First-principles data

crystal & space group & system & functional & F vibrational energy ħω (lowest of three modes, frozen host lattice) [meV] & energy quantum of the second-highest of the three localised fluorine vibrations with the host held fixed [meV] & energy of the highest of the three local vibrational modes of F in a frozen host lattice [meV] \\
\hline
hexagonal Ti$_{2}$AlN & P6$_{3}$/mmc & fluorine interstitial, most stable site, F next to 3 Al and 2 Ti & r2SCAN meta-GGA & 28 & 28 & 37 \\